Calculated properties

## La2Cd2Ge (Cmcm)
MACE-MPA-0 (machine-learned potential) results
lowest optical phonon at the zone centre (negative if imaginary): 20.42 cm⁻¹

## AlSiTaO6 (P42nm)
MACE-MPA-0 (machine-learned potential) results
lowest optical phonon at the zone centre (negative if imaginary): 87.57 cm⁻¹

## C4H11NO2 (P21/c)
CHGNet 0.3.0+D3(BJ) (machine-learned potential) results
lowest optical phonon at the zone centre (negative if imaginary): 46.92 cm⁻¹

## C₂₂H₄F₈O₂ (P-1), under an applied pressure of 4 GPa
rVV10 results
lowest optical phonon at the zone centre (negative if imaginary): 54.62 cm⁻¹

## NiPd₃ (Cmmm)
PBEsol results
lowest optical phonon at the zone centre (negative if imaginary): 80.02 cm⁻¹

## La3Zn2N3P2 (I4/mmm)
MACE-MPA-0 (machine-learned potential) results
lowest optical phonon at the zone centre (negative if imaginary): 57.57 cm⁻¹

## ZrAu₈ (I4/mmm)
EAM (force field) results
lowest optical phonon at the zone centre (negative if imaginary): 54.94 cm⁻¹

## Mo₁₂IrRh₃ (Fm-3)
SevenNet-0 (machine-learned potential) results
lowest optical phonon at the zone centre (negative if imaginary): 90.39 cm⁻¹